{"compound": "NaAu3ZrTe4", "space_group": "P-43m", "method": "AM05+SOC", "calculated minimum direct band gap [eV]": 0.817}
{"compound": "Mg2CdO3", "space_group": "P-3m1", "system": "-0.8% biaxial strain in the (10-10) plane", "method": "r²SCAN", "atomic volume [Å³/atom]": 10.4}
{"compound": "Rh-Pt-In compound Rh2PtIn", "space_group": "P4/mmm", "method": "r²SCAN", "theoretical density [g cm⁻³]": 13.86, "average nearest-neighbour interatomic distance [Å]": 2.772, "lattice parameter a [Å]": 4.026, "lattice parameter c [Å]": 3.813, "average distance from the In site to its 12 nearest neighbors [Å]": 2.797}
{"compound": "Mg2Hg2SSe3", "space_group": "P3m1", "system": "-3% biaxial strain in the (10-10) plane, other dimensions held", "method": "HSE", "remark": "without LO-TO splitting", "highest Γ-point phonon frequency [cm^-1]": 373}
{"compound": "niggliite (PtSn)", "system": "+1.6% biaxial strain in the (11-20) plane, other dimensions held", "method": "r²SCAN", "lowest q = 0 optical phonon frequency ν_opt (minus sign if imaginary) [cm^-1]": 66.32}
{"compound": "SeO2", "space_group": "P42/mbc", "system": "-3% biaxial strain in the (001) plane", "method": "HISS", "calculated E_g [eV]": 5.75}
{"compound": "zirconium zinc antimonide ZrZn2Sb", "space_group": "I-4m2", "method": "rSCAN", "atomic volume [Å³/atom]": 18.5}
{"compound": "Li2HgCl3I", "space_group": "P1", "method": "PET-OMat-S (machine-learned potential)", "bulk modulus [GPa]": 14}
{"compound": "Ba-Mg-Au-Ga compound BaMgAu2Ga2", "space_group": "P-3m1", "method": "r²SCAN", "atomic volume [Å³/atom]": 22.9}
{"compound": "Hg6S5Se", "space_group": "Pmm2", "method": "r²SCAN", "E_f [eV per atom]": -0.23}
{"compound": "BaMgGe", "space_group": "P4/nmm", "method": "GGA-PBEsol", "near-Fermi-level density of states (DOS, window half-width ≈ 0.4 eV) [states/eV per atom]": 0.188}
{"compound": "cadmium tin antimonide CdSnSb2", "space_group": "I-42d", "method": "r²SCAN", "Hill-averaged shear modulus G_H [GPa]": 20.30, "VRH Young's modulus [GPa]": 52.60, "second-order elastic constant C11 [GPa]": 60.63, "second-order elastic constant C12 [GPa]": 33.92, "second-order elastic constant C13 [GPa]": 34.06, "second-order elastic constant C33 [GPa]": 60.28}
{"compound": "Hf-Ta-Al compound HfTaAl2", "space_group": "P4/mmm", "method": "PET-OMat-S (machine-learned potential)", "atomic volume [Å³/atom]": 17.7}
{"compound": "Rb5AuO2Te", "space_group": "P4/mmm", "method": "SevenNet-l3i5 (machine-learned potential)", "bulk modulus [GPa]": 20}
{"compound": "kesterite Li2CuPS4", "method": "r²SCAN", "lowest q = 0 optical phonon frequency ν_opt (minus sign if imaginary) [cm^-1]": 90.01, "average high-frequency dielectric constant": 5.214, "mean long-wavelength refractive index": 2.283, "optical anisotropy Δn (n_e − n_o)": 0.140}
{"compound": "MnCoAl", "space_group": "P4/nmm", "method": "HSE", "remark": "doubtful", "atomic volume [Å³/atom]": 14.3}